NiV2(NH3)2O6 [Pnma] | r²SCAN+U | conduction-band effective mass: 2.50 mₑ